{"formula": "orthorhombic WTa", "sg": "Cmmm", "case": "-1.2% biaxial strain in the (100) plane", "xc": "GGA-PBE", "mean atomic volume [Å^3/atom]": 16.8}
{"formula": "monoclinic VTa₃N₄O₄", "sg": "Cm", "case": "on the lattice of Ta3NbN4O4", "xc": "GGA-PBEsol", "remark": "doubtful", "reciprocal of the direction-averaged inverse hole effective mass [m0]": 1.513}
{"formula": "HfTaCSi", "sg": "R3m", "case": "+2.4% biaxial strain in the (0001) plane", "xc": "GGA-PBE", "mean atomic volume [Å^3/atom]": 15.1}
{"formula": "rhombohedral SnGe", "sg": "R3̄m", "case": "+1.5% uniaxial strain along [11-20]", "xc": "PET-MAD-S 1.6 (machine-learned potential)", "mean atomic volume [Å^3/atom]": 29.2}
{"formula": "orthorhombic Sn₂NF", "sg": "Pmn2₁", "xc": "optB88-vdW", "remark": "doubtful", "lowest optical phonon frequency at Γ (imaginary shown as negative) [1/cm]": 51.84}
{"formula": "PbCl2", "sg": "P63mc", "lab value": "PbCl2 (orthorhombic, Pnma): band gap = 4.86 eV (5 K, from n=1 and n=2 excitons, assumed hydrogenic, exciton series)", "xc": "PBE0", "calculated minimum direct band gap [eV]": 5.381}
{"formula": "CuPt-ordered InGaSb2", "sg": "R3m", "case": "-1.2% biaxial strain in the (0001) plane", "xc": "GGA-PBE", "out-of-plane strain ε_⊥ for the (0001) orientation [%]": 0.611}
{"formula": "hexagonal SiC", "sg": "P6̄m2", "lab value": "SiC (phase not stated): density = 3.21 g/cm³ (300 K)", "xc": "GGA-PBEsol", "ρ [g/cm³]": 3.718, "average distance from each atom to its closest neighbor [Å]": 2.081, "unit cell dimension a [Å]": 2.838, "c lattice constant [Å]": 2.568, "closest interatomic contact involving silicon [Å]": 2.081}
{"formula": "orthorhombic Al₄P₂AsSb", "sg": "Pmm2", "case": "-2% uniaxial strain along [010]", "xc": "GGA-PBEsol", "mean atomic volume [Å^3/atom]": 22.8}
{"formula": "tetragonal Ti₄LaCa₂NaO₁₂", "sg": "P4̄2m", "case": "+1.6% biaxial strain in the (100) plane", "xc": "MACE-MPA-0 (machine-learned potential)", "strain-induced change in total energy [meV atom⁻¹]": 6.210, "average in-plane stress (σ_xx + σ_yy)/2 (tensile > 0) [GPa]": 5.207}
{"formula": "trigonal AlInN₂", "sg": "P3m1", "xc": "LDA", "electron band mass [m0]": 0.13}
{"formula": "trigonal Sn₂SiGe₃", "sg": "P3m1", "xc": "GGA-PBE", "E_form [eV/atom]": 0.09}